Simulation summary

Q: What does r2SCAN on HSE06 geometries give for a defect pair of a substitutional Mg impurity at the B site and a N vacancy defect (MgB–VN) in c-BN (charge -1, spin 1/2, about Cs symmetry, nucleus: B with 4 N at 1.56 Å, 2.46 Å from the atom with the most spin) (remark: in a test radical the isotropic part was over 25% off the all-electron value)?
A: The ¹¹B isotropic HFCC is 14.8 MHz and the dipolar hyperfine coupling T of ¹¹B (A∥ = a_iso + 2T) is 1.34 MHz.

Q: What does r2SCAN on HSE06 geometries give for a defect pair of substitutional B and substitutional B (BC–BC) in C (Fd-3m) (charge -1, spin 1/2, about D3d symmetry, nucleus: B with 3 C at 1.56 Å and 1 B at 1.77 Å, part of the defect and with the most spin, mean of 2 alike) (remark: in a test radical the isotropic part was over 25% off the all-electron value)?
A: The ¹¹B isotropic HFCC is 49.8 MHz and the dipolar hyperfine coupling T of ¹¹B (A∥ = a_iso + 2T) is 30.0 MHz.

Task: estimate the PBEsol on HSE06 geometries result for a defect pair of a substitutional B impurity at the C site and a substitutional S impurity at the C site (BC–SC) in 4H-SiC (P6_3mc) (4H polytype, charge 0, spin 1/2, on the hexagonal site of C and the quasi-cubic site of C, about C1 symmetry, nucleus: B with 4 Si at 1.87 to 1.92 Å, part of the defect, 4.82 Å from the atom with the most spin) (remark: probably depends on the cell's size).
Answer: ¹¹B isotropic HFCC 0.01 MHz, dipolar hyperfine coupling T of ¹¹B (A∥ = a_iso + 2T) 0.10 MHz, ¹¹B quadrupolar coupling constant CQ -0.19 MHz and atomic spin population (Voronoi partitioning) 0.001 electrons

Q: What does DD-PBE0 on HSE06 geometries give for a defect pair of a substitutional B impurity at the Si site and a substitutional Ti impurity at the Hf site (BSi–TiHf) in HfSiO4 (I4_1/amd) (charge 0, spin 1/2, about Cs symmetry, nucleus: B with 3 O at 1.40 Å, part of the defect, 2.27 Å from the atom with the most spin) (remark: a lower, rearranged state exists)?
A: The ¹¹B isotropic HFCC is -0.29 MHz, the dipolar hyperfine coupling T of ¹¹B (A∥ = a_iso + 2T) is 1.62 MHz, the ¹¹B quadrupolar coupling constant CQ is 3.49 MHz and the atomic spin population (Voronoi partitioning) is -0.003 electrons.

Q: What does HSE06 hybrid DFT give for a defect pair of a substitutional B impurity at the Si site and a substitutional F impurity at the O site (BSi–FO) in sinoite (Si2N2O) (charge -1, spin 1/2, about C1 symmetry, nucleus: B with 3 N at 1.47 to 1.49 Å, part of the defect, 3.5 Å from the atom with the most spin) (remark: this charge is never the stable one; in a test radical the isotropic part was over 25% off the all-electron value)?
A: The ¹¹B isotropic HFCC is -0.56 MHz and the dipolar hyperfine coupling T of ¹¹B (A∥ = a_iso + 2T) is 0.96 MHz.

Task: estimate the r2SCAN on HSE06 geometries result for a defect pair of a substitutional B impurity at the Al site and a substitutional B impurity at the Al site (BAl–BAl) in wurtzite AlN (P6_3mc) (charge +1, spin 1/2, about C1 symmetry, nucleus: B with 3 N at 1.52 Å, part of the defect, 2.84 Å from the atom with the most spin) (remark: in a test radical the isotropic part was over 25% off the all-electron value).
Answer: ¹¹B isotropic HFCC 0.30 MHz and dipolar hyperfine coupling T of ¹¹B (A∥ = a_iso + 2T) 0.67 MHz